Computed values

| Formula | Symmetry | Case | Method | Remark | Result | measured |
|---|---|---|---|---|---|---|
| MoCrAl | I4mm | (110) surface, 4.4 Å film | DFT-r2SCAN | doubtful | density of states within about 0.2 eV of the Fermi energy 0.895 states/eV per atom | - |
| Pd2HgCoO4 | C2/m | (100) surface, 5.9 Å film | PET-OMAD-S (machine-learned potential) | - | surface energy 1.45 J/m^2 | - |
| frankdicksonite (BaF2) | - | (111) face, film 10.8 angstroms in thickness | DFT-PBEsol | - | electron affinity χ 1.15 eV | - |
| (10-10)-oriented BiMn surface | No. 194 | film 11.2 angstroms in thickness | DFT-PBE | - | density of states within about 0.2 eV of the Fermi energy 0.497 states/eV per atom; electron spin polarization in an energy window around EF -5.78 %; largest atomic spin magnetic moment 3.662 μB | - |
| Bi2Sb2Se3Te3 | No. 12 | - | DFT-PBEsol | - | cell length a 19.96 Å; cell parameter along the b axis 4.199 Å; lattice constant c 7.241 Å; density ρ 7.058 g/cm³; mean nearest-neighbor separation 2.890 Å; conventional unit-cell parameter β 96.53 degrees | - |
| TiNaRbO3 | No. 15 | - | MACE-MPA-0 (machine-learned potential) | - | ΔHf -2.57 eV/atom | - |
| WO3 | No. 221 | Li(i)⁰, 32-atom simulation cell | DFT-PBEsol | - | calculated largest gap near EF 0.709 eV; calculated energy gap between occupied and unoccupied states 0.000 eV | undoped WO3 (P21/c): band gap = 2.7 eV (indirect) |
| Sc2YN3 | No. 15 | - | PET-MAD-S 1.6 (machine-learned potential) | - | shear modulus (VRH average) 141.7 GPa; E_Hill 332.7 GPa; polycrystalline Poisson's ratio ν (Hill average) 0.174 | - |
| L10 PdPt | P4/mmm | (101) surface, 6.7 Å film | DFT-PBE | - | vacuum work function 5.48 eV | - |
| (001)-oriented NiLaBN surface | No. 129 | film 7.5 angstroms in thickness | DFT-PBEsol | - | calculated E_gap 0.00 eV | bulk NiLaBN (P4/nmm): band gap = 0 eV (a metal, no gap) |
| (101)-oriented CuTh2 surface | No. 140 | film 8.9 angstroms in thickness | DFT-r2SCAN | - | surface energy 1.30 J/m^2 | - |
| Mo3S5Se | Cm | sheet, 2 layers | PBE+D3(BJ) | - | mean nearest-neighbor separation 2.412 Å; thickness between the outermost atoms 9.403 Å; average layer-to-layer distance 6.091 Å | - |
| YSc2InN4 | P4/mmm | C substituting for N (next to 2 In and 4 Sc), 1 in 16 | DFT-PBEsol | - | calculated energy gap between occupied and unoccupied states 0.000 eV | - |
| (110)-oriented Ca3BN3 surface | No. 123 | film 12.6 angstroms in thickness | HSE06@PBE | - | electron affinity χ 1.78 eV | - |
| Ge2STe | Pm | under +0.8% of biaxial strain in the (001) plane (on the ordered crystal's own axes) | DFT-PBE | - | cell length a 4.384 Å; cell parameter along the b axis 4.039 Å; lattice constant c 6.051 Å | - |
| AlGa2P3 | No. 119 | - | DFT-PBEsol | - | cell length a 3.855 Å; lattice constant c 16.33 Å | - |
| TiBiRu2O6 | R3 | - | DFT-PBEsol | - | density of states within about 0.4 eV of the Fermi energy 0.515 states/eV per atom; electron spin polarization in an energy window around EF -30.63 %; largest atomic spin magnetic moment 0.368 μB | - |
| Y2O3 | No. 167 | Li(i)⁰, 30-atom simulation cell | r2SCAN+D3(BJ) | - | calculated largest gap near EF 3.977 eV; calculated energy gap between occupied and unoccupied states 0.816 eV | undoped Y2O3 (Ia-3): band gap = 5.6 eV (approximate) |
| Al6InZn3 | No. 1 | - | DFT-PBEsol | doubtful | density of states within about 0.4 eV of the Fermi energy 0.378 states/eV per atom | - |
| (0001)-oriented NiRe3 surface | No. 194 | film 4.4 angstroms in thickness | DFT-PBE | - | surface energy 2.75 J/m^2 | - |
| In | - | (001) surface slab, ~11 Å thick, outermost In replaced by Sn | DFT-PBEsol | - | vacuum work function 4.14 eV | - |
| (110)-oriented ordered Si1.5Ge0.5C surface | No. 20 | film 13.6 angstroms in thickness | HSE03 | - | IP 4.97 eV | - |
| AlInCO | No. 156 | - | MACE-MPA-0 (machine-learned potential) | - | compression modulus 123 GPa | - |
| ZnBeSTe | No. 160 | - | DFT-r2SCAN | - | calculated lowest direct band-gap energy E_dir 1.358 eV | - |